Simulation summary

Q: What does r2SCAN+rVV10 give for C$_6$H$_{14}$N$_4$S$_2$ (P$\bar{1}$)?
A: The electrons per atom (filled shells, C 2p) is 2.7, the band centre from the valence band top (filled shells, C 2p) is -5.10 eV, the electrons per atom (filled shells, H 1s) is 0.6, the band centre from the valence band top (filled shells, H 1s) is -5.97 eV, the electrons per atom (filled shells, N 2p) is 3.6 and the band centre from the valence band top (filled shells, N 2p) is -5.05 eV.

Task: estimate the r2SCAN+rVV10 result for NbSe$_5$ (Cmcm).
Answer: states at the Fermi level 0.24 per eV per atom

Task: estimate the r2SCAN+U result for Mn$_3$Fe$_2$O$_8$ (Pmn2$_1$).
Answer: volume 10 Å³/atom

Task: estimate the r2SCAN+rVV10 result for RbK2GeSe3 (C2/m).
Answer: energy above hull 6 meV/atom, cohesive energy 3.28 eV/atom and density 3.50 g/cm³

Task: estimate the r²SCAN result for Sr$_2$YIrO$_6$ (Fm$\bar{3}$m).
Answer: site moments (Ir) 0.86 μB and site moments (O) 0.12 μB

Q: What does r2SCAN+U+rVV10 shifted to the HSE06 gap give for ordered TiI0.5Cl2.5 (Amm2)?
A: The refractive index at 589 nm (along a) is 2.26, the refractive index at 589 nm (along b) is 1.96 and the refractive index at 589 nm (along c) is 2.12.

Q: What does r2SCAN+rVV10 shifted to the HSE06 gap give for Rb$_3$PmTb$_2$Te$_6$ (C2/m) (remark: 4f levels left out)?
A: The calculated onset above band gap is 0.87 eV, the onset of direct absorption at 10 per μm is 2.88 eV, the direct absorption at 589 nm is 0.00 per μm and the efficiency of an ideal solar cell 0.5 μm thick by direct absorption is 4.8 %.

Q: What does r²SCAN give for Cu$_3$OF$_5$ (P1)?
A: The log moment slope with log volume is 0.26 and the hydrostatic bulk modulus is 93.8 GPa.

Q: What does r2SCAN+rVV10 give for Cs$_2$MnTe$_3$ (Cmcm)?
A: The mean Bader charge (Cs) is 0.76 e, the mean Bader charge (Mn) is 0.91 e and the mean Bader charge (Te) is -0.81 e.

Q: What does r2SCAN+rVV10 give for CdGa$_2$I$_2$Br$_2$ (C2/m)?
A: The hole density of states mass is 2.6 m_e, the effective density of valence states at 300 K is 1.1e+20 per cm³ and the distance to the next valence band is 0.06 eV.

Task: estimate the r²SCAN result for SrMgRh$_2$Ge$_2$ (P4mm).
Answer: states at the Fermi level per eV per atom of its element (Sr 4d) 0.51, states at the Fermi level per eV per atom of its element (Rh 4d) 0.28, states at the Fermi level per eV per atom of its element (Ge 4s) 0.064 and states at the Fermi level per eV per atom of its element (Ge 4p) 0.32

Task: estimate the r²SCAN result for PbCrSeO$_6$ (C2).
Answer: mean Bader basin volume (Pb) 21.6 Å³, mean Bader basin volume (Cr) 6.9 Å³, mean Bader basin volume (Se) 6.5 Å³ and mean Bader basin volume (O) 13.4 Å³

Q: What does r²SCAN give for KZnSeF (P6$_3$mc)?
A: The mean electron mass is 0.23 m_e.

Task: estimate the r2SCAN+rVV10 result for C16H12F6N2O2Pd (P-1).
Answer: energy above hull 287 meV/atom, cohesive energy 5.01 eV/atom and density 2.03 g/cm³

Q: What does r²SCAN give for Li$_2$TlTaS$_4$ (I$\bar{4}$2m)?
A: The electron density of states mass is 3.0 m_e, the effective density of conduction states at 300 K is 1.3e+20 per cm³, the distance to the next conduction band is 0.29 eV, the hole mass is 0.70 m_e, the hole density of states mass is 2.7 m_e and the effective density of valence states at 300 K is 1.1e+20 per cm³.

Q: What does r²SCAN give for Ti$_2$Nb$_3$Mo$_4$ (P$\bar{3}$m1)?
A: The energy of formation is -0.1 eV/atom.

Task: estimate the r2SCAN+rVV10 result for C$_7$H$_5$N$_5$O$_3$ (Pnma).
Answer: calculated least direct gap 1.80 eV

Q: What does r²SCAN give for MnFe14Ge (Cmmm)?
A: The magnetisation is 2.41 T and the spin polarisation at Fermi level is -48 %.

Q: What does r²SCAN give for HfMoGa$_2$ (Pnma)?
A: The states at the Fermi level per eV per atom of its element (Hf 5d) is 0.52, the states at the Fermi level per eV per atom of its element (Mo 4d) is 0.71, the states at the Fermi level per eV per atom of its element (Ga 4s) is 0.012 and the states at the Fermi level per eV per atom of its element (Ga 4p) is 0.13.

Task: estimate the r²SCAN result for Ca$_3$Ga$_9$Ge$_2$ (Immm).
Answer: electrons per atom (filled shells, Ge 4p) 2.7 and band centre from the Fermi level (filled shells, Ge 4p) -3.61 eV

Task: estimate the r²SCAN result for SrMgZn$_{11}$ (C2/m).
Answer: interband ε2 (0.5 eV) 108, interband ε2 (0.75 eV) 78, interband ε2 (1 eV) 62, interband ε2 (1.25 eV) 47, interband ε2 (1.5 eV) 47 and interband ε2 (2 eV) 29

Q: What does r²SCAN give for Sr2Sc4As3O2 (I4/mmm)?
A: The mean Bader charge (Sr) is 1.37 e, the mean Bader charge (Sc) is 1.58 e, the mean Bader charge (As) is -2.02 e and the mean Bader charge (O) is -1.49 e.

Task: estimate the HSE result for Ag3SI (R3).
Answer: calculated least direct gap 1.97 eV, calculated band gap with spin-orbit coupling 1.37 eV and calculated least direct gap with spin-orbit coupling 1.84 eV
When Ag3SI (α, Im-3m) is measured, the optical gap is 1.47 eV (298 K, quenched, photoacoustic spectroscopy). When Ag3SI (β, Pm-3m) is measured, the optical gap is 1.11 eV (298 K, annealed, photoacoustic spectroscopy).

Q: What does HSE give for Sr$_2$MnF$_6$ (P4$_2$/mnm)?
A: The calculated band gap is 5.0 eV.